{"formula": "ilmenite-type NaNbO₃", "sg": "R3̄, no. 148", "xc": "r²SCAN", "ρ_calc [g/cm3]": 4.25, "energy relative to competing phases [meV per atom]": -49, "energy of cohesion [eV per atom]": 5.95, "experimental value": "NaNbO3 (natroniobite): density = 4.4 g/cm³ (natural mineral)"}
{"formula": "Zr₂Rh", "sg": "I4/mmm, no. 139", "xc": "r²SCAN+rVV10", "ρ_calc [g/cm3]": 8.28, "energy relative to competing phases [meV per atom]": -12, "energy of cohesion [eV per atom]": 6.51, "DOS at EF [per eV per atom]": 0.72}
{"formula": "Mo₃P", "sg": "I4̄2m, no. 121", "xc": "r²SCAN", "ρ_calc [g/cm3]": 9.16, "energy relative to competing phases [meV per atom]": -2, "energy of cohesion [eV per atom]": 5.43, "DOS at EF [per eV per atom]": 0.70, "experimental value": "density = 9.07 g/cm³ (α-V3S type, 298 K)"}
{"formula": "BaZnSnS₄", "sg": "I4̄, no. 82", "xc": "vdW-DF-cx", "ρ_calc [g/cm3]": 3.99, "experimental value": "BaZnSnS4 (Fdd2): density = 3.99 g/cm³ (calculated from lattice parameters)"}
{"formula": "LiTiNbN3", "sg": "Imm2", "xc": "r²SCAN", "ρ_calc [g/cm3]": 5.44, "energy relative to competing phases [meV per atom]": 10, "energy of cohesion [eV per atom]": 5.95, "DOS at EF [per eV per atom]": 0.21}
{"formula": "RuOsSi₂", "sg": "P2₁, no. 4", "xc": "r²SCAN", "ρ_calc [g/cm3]": 10.90, "energy relative to competing phases [meV per atom]": -7, "energy of cohesion [eV per atom]": 6.46}
{"formula": "Li₂GeSiO₅", "sg": "Cm, no. 8", "xc": "r²SCAN+rVV10", "ρ_calc [g/cm3]": 2.68, "energy relative to competing phases [meV per atom]": 117, "energy of cohesion [eV per atom]": 5.29}
{"formula": "LiTlSe", "sg": "Pnma, no. 62", "xc": "r²SCAN", "ρ_calc [g/cm3]": 6.80, "energy relative to competing phases [meV per atom]": 48, "energy of cohesion [eV per atom]": 2.95}
{"formula": "RbNb₃S₆", "sg": "P3̄m1, no. 164", "xc": "r²SCAN", "ρ_calc [g/cm3]": 3.66, "energy relative to competing phases [meV per atom]": 16, "energy of cohesion [eV per atom]": 5.14, "DOS at EF [per eV per atom]": 0.49}
{"formula": "Mg₃HfPd₄", "sg": "Im3̄m, no. 229", "xc": "GGA-PBEsol", "ρ_calc [g/cm3]": 8.68, "DOS at EF [per eV per atom]": 0.71}
{"formula": "MgHgCd", "sg": "I4mm", "xc": "GGA-PBEsol", "ρ_calc [g/cm3]": 8.98, "DOS at EF [per eV per atom]": 0.26}
{"formula": "MnZnGaGe₂", "sg": "Cmme, no. 67", "xc": "r²SCAN", "ρ_calc [g/cm3]": 6.49, "energy of cohesion [eV per atom]": 3.01, "DOS at EF [per eV per atom]": 0.399}